Simulation summary

formula  case  theory  remark  result
Zr-O bond scission in ZrF3-OSi(OH)3 (Zr silicate cluster model) by aqueous HF in the presence of H3O⁺  route starting with metal binding of the new group, in 1 M pre-associated etchant with 3 extra explicit solvent waters  PBE0-D3(BJ)/SMD//B3LYP-D4  this method missed its lab check; includes the metal's uptake of water; the metal may hold too few waters; forms with a further bridge, which can be much lower, were left out  Gibbs free energy of the reactant complex relative to the separated reactants at 25 °C -39.5 kJ mol⁻¹; G_rel of the 1st TS (forming Zr–F bond, 25 °C, zero at separated reactants) -2.1 kJ mol⁻¹; G(first intermediate) − G(separated reactants) at 25 °C (intermediate with the bond intact and a new non-water group on the metal) -2.0 kJ mol⁻¹; relative Gibbs energy ΔG of INT2 (bond uncleaved, incoming non-water group bound to the metal, 25 °C, separated reactants as zero) -54.0 kJ mol⁻¹; G_rel of the 3rd TS (H transfer, T = 25 °C, zero at separated reactants) -46.8 kJ mol⁻¹; relative Gibbs energy of IM3 (bond unbroken, new non-aqua ligand on the metal center, separated reactants = 0, 25 °C) -50.6 kJ mol⁻¹
cyclo[C(CHC)CHCHCHCH] adsorbed on Al/Ru-terminated RuAl(110)  -  RPBE//rev-vdW-DF2  the same calculation in rev-vdW-DF2 missed its lab check  E_form using CH4 gas and H2 gas as references 9.02 eV
Ge vacancy with added 2 H near the interface of pseudomorphic Si0.5Ge0.5 on Si(001)  within Si0.5Ge0.5, 3.5 Å from interface no. 1  r²SCAN  one site in one model; shallow levels aren't counted  thermodynamically stable charge state for EF at the Si0.5Ge0.5 valence band maximum 0.00 e; stable charge q at the Si0.5Ge0.5 conduction-band edge Fermi level position -1 e
Si3H8(ads) → SiH3SiHSiH3(ads) + H(ads) on Si-terminated NbSi2(10-12), CH3-precovered at 7.8 nm⁻²  A = 1.53 nm²  r2SCAN+rVV10//rev-vdW-DF2  the same calculation in rev-vdW-DF2 missed its lab check on clean surfaces' barriers; the surface itself rearranges; the layer rearranges into a higher form than its reference, and a lower one may exist; an adsorbed state may be short-lived; the barrier may be too high, as the path starts above the reactants' lowest state; may include a further rebuilding of the surface  Ea of the reverse step, with the products adsorbed apart as the reference 1.08 eV